When Si: silicon with 1 B and 1 Sn added, and 3 Si removed, in charge state −1, structure 79c84b is calculated with PBEsol, the energy difference ΔE with respect to the starting configuration is -0.93 eV. We ran r2SCAN meta-GGA on Al2O3: the α-Al2O3(0001) surface with 2 Al and 2 F added, and 1 O removed, structure dbef3d and found that its energy difference ΔE with respect to the starting configuration is -0.44 eV. We ran PBEsol on MgO: MgO with 1 C, 2 O, 1 Ti and 1 H added, and 1 Mg removed, in charge state +1, structure ba177f and found that its energy difference ΔE with respect to the starting configuration is -10.36 eV. When BN: monolayer hexagonal BN with 2 B and 2 O added, and 1 N removed, structure fc8a4b is calculated with r2SCAN meta-GGA, the energy difference ΔE with respect to the starting configuration is -3.80 eV. When Cu: the Cu(111) surface with 1 Cl, 2 Cu and 1 S added, structure de6ef3 is calculated with r2SCAN meta-GGA, the energy difference ΔE with respect to the starting configuration is -0.70 eV. We ran PBEsol on HfO2: monoclinic HfO2 with 1 F, 1 La and 1 O added, and 1 Hf removed, in charge state −2, structure 6d4e5e and found that its energy difference ΔE with respect to the starting configuration is 0.26 eV. When the (1 N + 1 O + 2 H)/TiN(001) system in configuration 775734 is calculated with r2SCAN meta-GGA, the energy difference ΔE with respect to the starting configuration is -0.56 eV. When GaAs: GaAs with 1 B and 2 H added, and 1 Ga removed, in charge state −2, structure 2eb997 is calculated with PBEsol, the energy difference ΔE with respect to the starting configuration is -0.26 eV. We ran PBEsol on InSe: monolayer InSe with 2 O added and 1 Se removed, structure 8eee46 and found that its energy difference ΔE with respect to the starting configuration is -0.75 eV. When SiO2: α-quartz with 3 C and 1 H added, and 3 Si removed, in charge state +1, structure c3f0bb is calculated with PBEsol, the energy difference ΔE with respect to the starting configuration is -10.40 eV. We ran PBEsol on MoS2: monolayer MoS2 with 1 Mo, 1 O and 2 H added, structure 3004a1 and found that its energy difference ΔE with respect to the starting configuration is -0.36 eV. We ran PBEsol on GaN: GaN with 2 C added and 1 N removed, structure 4e3c8f and found that its energy difference ΔE with respect to the starting configuration is 0.18 eV.